First-principles data

orthorhombic CaN6 (space group Fddd, no. 70) ((100) biaxial strain, ε = -2.4%) was studied in SCAN (remark: doubtful), where its hole effective mass (harmonic mean over directions) equals 3.808 mₑ.
monoclinic K2AgAuO2 (space group C2/m, no. 12) was studied in PBEsol (remark: doubtful), where its hole effective mass (harmonic mean over directions) equals 0.685 mₑ.
C4H10Br2CuN10 (space group P-1) was studied in r²SCAN+D3(BJ) (remark: doubtful), where its hole effective mass (harmonic mean over directions) equals 5.989 mₑ.
Within r²SCAN+rVV10, monoclinic C2N4O4S3 (space group C2/c, no. 15) (under 4.5 GPa pressure) is found to have a hole effective mass (harmonic mean over directions) of 1.935 mₑ.
Within optB88-vdW, triclinic C30H36Br2N2O4 (space group P-1, no. 2) (under 1 GPa pressure) (remark: doubtful) is found to have a hole effective mass (harmonic mean over directions) of 2.235 mₑ.
rhombohedral Sc3GaSe3S3 (space group R3, no. 146) was studied in PBEsol, where its hole effective mass (harmonic mean over directions) equals 0.445 mₑ.
Within PBEsol, Ti2SnSiO8 (space group Imm2) is found to have a hole effective mass (harmonic mean over directions) of 1.738 mₑ.
rhombohedral Ag3NO3Se (space group R3c, no. 161) (+1.5% [1-100] uniaxial strain) was studied in vdW-DF3-opt1 (remark: doubtful), where its hole effective mass (harmonic mean over directions) equals 1.508 mₑ.
Within r²SCAN+rVV10, monoclinic C2As2F12N2Te4 (space group P2_1/c, no. 14) (under 2 GPa pressure) (remark: doubtful) is found to have a hole effective mass (harmonic mean over directions) of 2.695 mₑ.
ilmenite CdSnO3 (space group R-3) (-2.4% uniaxial strain along [1-100]) was studied in HSE06 (remark: doubtful), where its hole effective mass (harmonic mean over directions) equals 2.472 mₑ.
Within rVV10, triclinic C16H4I4N4 (space group P-1, no. 2) (remark: doubtful) is found to have a hole effective mass (harmonic mean over directions) of 0.970 mₑ.
Within LDA, zinc-blende SiSn is found to have a hole effective mass (harmonic mean over directions) of 0.061 mₑ.
rhombohedral Ba2SrTa2O8 (space group R-3m, no. 166) (in the Ba2SrV2O8 lattice) was studied in PBEsol, where its hole effective mass (harmonic mean over directions) equals 1.777 mₑ.
Within mBJ, hexagonal TiSiC2 (space group P6_3mc, no. 186) (+1.5% [11-20] uniaxial strain) (remark: doubtful) is found to have a hole effective mass (harmonic mean over directions) of 1.817 mₑ.
orthorhombic Zn2Cd2S2SeTe (space group Aem2, no. 39) was studied in GAM (remark: doubtful), where its hole effective mass (harmonic mean over directions) equals 0.539 mₑ.
Within LAK, C14H16N2Te6 (space group P-1) (at 4 GPa) is found to have a hole effective mass (harmonic mean over directions) of 1.298 mₑ.